Simulation summary

| Compound | Space group | Theory | Remark | Result |
|---|---|---|---|---|
| Ru5Si3 | Pbam | r2SCAN | - | root-mean-square displacement of Ru along one axis at 0 K 0.033 Å; root-mean-square displacement of Si along one axis at 0 K 0.049 Å |
| FeAs2O6 | C2/m | r2SCAN+U | - | root-mean-square displacement of Fe along one axis at 0 K 0.042 Å; root-mean-square displacement of As along one axis at 0 K 0.032 Å; root-mean-square displacement of O along one axis at 0 K 0.050 Å |
| Hf6Co23 | Fm-3m | r2SCAN | - | root-mean-square displacement of Hf along one axis at 0 K 0.031 Å; root-mean-square displacement of Co along one axis at 0 K 0.039 Å |
| rock-salt lead monotelluride | - | r2SCAN+rVV10 | - | root-mean-square displacement of Pb along one axis at 0 K 0.042 Å; root-mean-square displacement of Te along one axis at 0 K 0.042 Å |
| KNH2 | P21/m | r2SCAN+rVV10 | - | root-mean-square displacement of K along one axis at 0 K 0.066 Å; root-mean-square displacement of N along one axis at 0 K 0.083 Å; root-mean-square displacement of H along one axis at 0 K 0.165 Å |
| BaFeTeO6 | P312 | r2SCAN+U | Force constants that were fitted to randomly displaced supercells do give a clearly imaginary mode, which these waves may have missed | root-mean-square displacement of Ba along one axis at 0 K 0.039 Å; root-mean-square displacement of Fe along one axis at 0 K 0.039 Å; root-mean-square displacement of Te along one axis at 0 K 0.032 Å; root-mean-square displacement of O along one axis at 0 K 0.059 Å |
| Zn2FeCr3O8 | R-3m | r2SCAN+U | - | root-mean-square displacement of Zn along one axis at 0 K 0.040 Å; root-mean-square displacement of Fe along one axis at 0 K 0.039 Å; root-mean-square displacement of Cr along one axis at 0 K 0.036 Å; root-mean-square displacement of O along one axis at 0 K 0.050 Å |
| SrMnGe | P4/nmm | r2SCAN+rVV10 | - | root-mean-square displacement of Sr along one axis at 0 K 0.043 Å; root-mean-square displacement of Mn along one axis at 0 K 0.047 Å; root-mean-square displacement of Ge along one axis at 0 K 0.043 Å |
| BaZn2 | C2/c | r2SCAN | - | root-mean-square displacement of Ba along one axis at 0 K 0.046 Å; root-mean-square displacement of Zn along one axis at 0 K 0.056 Å |
| Sr3B2S6 | C2/c | r2SCAN | - | root-mean-square displacement of Sr along one axis at 0 K 0.046 Å; root-mean-square displacement of B along one axis at 0 K 0.062 Å; root-mean-square displacement of S along one axis at 0 K 0.056 Å |
| CaVSi2O6 | C2/c | r2SCAN+U | - | root-mean-square displacement of Ca along one axis at 0 K 0.049 Å; root-mean-square displacement of V along one axis at 0 K 0.039 Å; root-mean-square displacement of Si along one axis at 0 K 0.040 Å; root-mean-square displacement of O along one axis at 0 K 0.055 Å |
| Ti3Ge | I-4 | r2SCAN | - | root-mean-square displacement of Ti along one axis at 0 K 0.044 Å; root-mean-square displacement of Ge along one axis at 0 K 0.039 Å |